Simulation summary

compound	space group	system	expt.	theory	result
YBO<sub>3</sub> (yttrium borate)	Cmcm	-	-	r²SCAN	calculated density 4.50 g cm⁻³; ΔE vs. competing phases -80 meV/atom; E<sub>coh</sub> per atom 7.11 eV per atom
ordered Mg<sub>0.5</sub>Hg<sub>0.25</sub>Cd<sub>0.25</sub>Te	I-42m	-	-	r²SCAN+rVV10	calculated density 5.30 g cm⁻³; ΔE vs. competing phases 8 meV/atom; E<sub>coh</sub> per atom 2.62 eV per atom
GdRu<sub>2</sub>Al<sub>10</sub> intermetallic	Cmcm	-	-	r²SCAN	calculated density 4.98 g cm⁻³; ΔE vs. competing phases -44 meV/atom; E<sub>coh</sub> per atom 4.60 eV per atom; total DOS at the Fermi energy 0.23 per eV per atom
erbium platinum germanide ErPtGe	Pnma	-	-	r²SCAN	calculated density 12.76 g cm⁻³; ΔE vs. competing phases -120 meV/atom; total DOS at the Fermi energy 0.37 per eV per atom
ordered Cd<sub>0.75</sub>Zn<sub>0.25</sub>S	Pmn2<sub>1</sub>	-	-	r²SCAN+rVV10	calculated density 4.69 g cm⁻³; ΔE vs. competing phases 4 meV/atom; E<sub>coh</sub> per atom 3.08 eV per atom
Cu<sub>3</sub>TaSe<sub>4</sub> (copper tantalum selenide)	I-42m	-	-	r²SCAN+rVV10	calculated density 6.65 g cm⁻³; ΔE vs. competing phases 154 meV/atom; E<sub>coh</sub> per atom 4.36 eV per atom
scandium rhodium silicide Sc<sub>3</sub>Rh<sub>5</sub>Si<sub>2</sub>	P4/mbm	-	-	r²SCAN	calculated density 7.52 g cm⁻³; ΔE vs. competing phases 3 meV/atom; E<sub>coh</sub> per atom 5.93 eV per atom; total DOS at the Fermi energy 0.26 per eV per atom
GaZnAsS	R3m	-	-	r²SCAN	calculated density 4.72 g cm⁻³; ΔE vs. competing phases 40 meV/atom; E<sub>coh</sub> per atom 3.21 eV per atom
Zn2SnSiN4	Pc	-	-	r²SCAN	calculated density 5.88 g cm⁻³; ΔE vs. competing phases 12 meV/atom; E<sub>coh</sub> per atom 4.27 eV per atom
Cs2Cd3Te4	Ibam	-	Cs2Cd3Te4 (phase not stated): density = 5.54 g/cm³	r²SCAN+rVV10	calculated density 5.42 g cm⁻³; ΔE vs. competing phases -35 meV/atom; E<sub>coh</sub> per atom 2.60 eV per atom
Al<sub>2</sub>GeSe	I-42d	-	-	r²SCAN+rVV10	calculated density 3.63 g cm⁻³; ΔE vs. competing phases 19 meV/atom; E<sub>coh</sub> per atom 3.98 eV per atom
Pb<sub>2</sub>ScSbO<sub>6</sub> (lead scandium antimonate)	C2/c	-	-	r²SCAN	calculated density 8.42 g cm⁻³; ΔE vs. competing phases 22 meV/atom; E<sub>coh</sub> per atom 4.98 eV per atom
Na<sub>2</sub>ZrO<sub>6</sub>H<sub>6</sub>	P-3	-	-	r²SCAN+rVV10	calculated density 2.82 g cm⁻³; ΔE vs. competing phases 11 meV/atom; E<sub>coh</sub> per atom 4.41 eV per atom
rock-salt protactinium monocarbide	-	-	-	GGA-PBEsol	calculated density 12.71 g cm⁻³; ΔE vs. competing phases -30 meV/atom; total DOS at the Fermi energy 0.81 per eV per atom
Cu<sub>2</sub>AgSbS<sub>4</sub>	I-4	-	-	r²SCAN+rVV10	calculated density 4.90 g cm⁻³; ΔE vs. competing phases 38 meV/atom; E<sub>coh</sub> per atom 3.56 eV per atom
BaCaPd intermetallic	P2<sub>1</sub>/c	-	-	r²SCAN	calculated density 4.61 g cm⁻³; ΔE vs. competing phases 56 meV/atom; E<sub>coh</sub> per atom 3.19 eV per atom; total DOS at the Fermi energy 0.52 per eV per atom
SrTiO3	Amm2	-	SrTiO3 (Pm-3m): density = 5.123 g/cm³ (298 K)	r²SCAN	calculated density 5.10 g cm⁻³; ΔE vs. competing phases -47 meV/atom; E<sub>coh</sub> per atom 6.45 eV per atom
calcium titanium oxide Ca<sub>4</sub>Ti<sub>3</sub>O<sub>10</sub>	Pbca	-	-	r²SCAN+rVV10	calculated density 3.91 g cm⁻³; ΔE vs. competing phases 8 meV/atom; E<sub>coh</sub> per atom 6.54 eV per atom
samarium iron cobalt boride (SmFe2Co2B)	Cmm2	-	-	r²SCAN	calculated density 8.25 g cm⁻³; ΔE vs. competing phases 114 meV/atom; total DOS at the Fermi energy 0.39 per eV per atom
orthorhombic strontium hydride	-	-	density = 3.27 g/cm³ (distorted PbCl2 type)	optB86b-vdW	calculated density 3.40 g cm⁻³; ΔE vs. competing phases -552 meV/atom
MgB6	Pm-3m	-	-	r²SCAN	calculated density 2.15 g cm⁻³; ΔE vs. competing phases 127 meV/atom; E<sub>coh</sub> per atom 5.59 eV per atom
W<sub>6</sub>Mo intermetallic	R-3	-	-	r²SCAN	calculated density 17.95 g cm⁻³; ΔE vs. competing phases 4 meV/atom; E<sub>coh</sub> per atom 7.65 eV per atom; total DOS at the Fermi energy 0.40 per eV per atom
manganese cobalt germanide MnCo<sub>3</sub>Ge<sub>2</sub>	P-3m1	non-spin-polarized	-	r²SCAN	calculated density 9.33 g cm⁻³; E<sub>coh</sub> per atom 3.98 eV per atom; total DOS at the Fermi energy 1.201 per eV per atom
rhenium carbide Re<sub>2</sub>C	P6<sub>3</sub>/mmc	-	-	rev-vdW-DF2	calculated density 18.38 g cm⁻³; ΔE vs. competing phases -35 meV/atom; total DOS at the Fermi energy 0.25 per eV per atom